Simulation summary

compound	symmetry	system	method	remark	result
SnTiSe2Te2	P2/m	neutral Sn_{i}, 24-atom supercell	rVV10	doubtful: this method may have relaxed the cell to another structure than the given one	mean density of states in a window of roughly ±0.4 eV centred on E_F 0.470 states/eV per atom
Ag4TiSc	P4/mmm	Pt_{Ag} (next to 5 Ag, 4 Sc and 1 Ti), 1-in-16 replacement	r2SCAN	-	mean density of states in a window of roughly ±0.4 eV centred on E_F 0.427 states/eV per atom; spin polarisation in the vicinity of the Fermi level 11.32 %; cell spin magnetic moment 3.511 μB; highest spin magnetic moment among all atomic sites 0.813 μB